| Crystal | Case | Method | Remark | Mo 3d5/2 BE shift from the substrate signal [eV] |
|---|---|---|---|---|
| clean Mo(110) | surface Mo atom (bonded to 10 Mo, and to 2 C of the adsorbate; 0.2 Å above the adsorbate-free surface's top heavy atom; one of 2 alike) beside intact adsorbed MgCp2, adsorbed at a surface density of 0.89 × 10¹⁴ per cm² | RPBE ΔSCF on r2SCAN+rVV10 geometries | its lab check passed, but had no case like this; partly dissociated, with a bond stretched by over 18% | -0.03 |